monoclinic hafnium dioxide, Zr–N complex ($\mathrm{Zr_{Hf}}$–$\mathrm{N_{i}}$), -1 charge state, on the oxygen site with 3 hafnium neighbors between 2.04 and 2.14 Å / DFT-r2SCAN (remark: such values missed their lab check) / O 1s initial-state CLS (binding-energy scale, perfect-crystal reference) of one atom at a distance of 4.2 Å from the defect centre -0.30 eV
cubic Y2O3 (Ia-3), Al on Y's site next to Zr on Y's site, charge +1, on the Y site with 6 O at 2.28 Å and the Y site with 6 O at 2.25 to 2.33 Å / DFT-r2SCAN (remark: such values missed their lab check) / O 1s initial-state CLS (binding-energy scale, perfect-crystal reference) of one atom at a distance of 3.6 Å from the defect centre 0.44 eV / O 1s binding-energy shift from the defect-free crystal in the initial-state approximation (average of 2 atoms 4.0 Å from the defect center) 0.31 eV
MgO (magnesia), Pb dopant on a Mg site ($\mathrm{Pb_{Mg}}$), charge state +2 / DFT-r2SCAN (remark: such values missed their lab check) / O 1s binding-energy shift from the defect-free crystal in the initial-state approximation (average of 6 atoms 2.1 Å from the defect center) 2.04 eV
α-aluminium oxide, Ga–La complex ($\mathrm{Ga_{Al}}$–$\mathrm{La_{Al}}$), charge state -2 / DFT-r2SCAN (remark: such values missed their lab check) / O 1s initial-state CLS (binding-energy scale, perfect-crystal reference) of one atom at a distance of 1.6 Å from the defect centre -1.98 eV / O 1s initial-state CLS (binding-energy scale, perfect-crystal reference) of one atom at a distance of 1.9 Å from the defect centre -1.58 eV / O 1s initial-state CLS (binding-energy scale, perfect-crystal reference) of one atom at a distance of 2.2 Å from the defect centre -1.25 eV / O 1s initial-state CLS (binding-energy scale, perfect-crystal reference) of one atom at a distance of 2.4 Å from the defect centre -0.32 eV / O 1s binding energy shift from the defect-free crystal in the initial-state approximation, for one atom 2.8 Å from the defect centre (lower value of 2 site types at this distance) -1.68 eV / initial-state ΔE$_{B}$(O 1s) w.r.t. perfect crystal (one atom at r = 2.8 Å from defect center, higher-valued of 2 site types at this r) -1.14 eV